r2SCAN+rVV10 gives Ra(OH)₂·H₂O in Pmc2₁ an electron effective mass along the c axis of 0.38 m_e, an electron mass parallel to the b-axis of 0.41 m_e and an electron effective mass along the a axis of 0.46 m_e.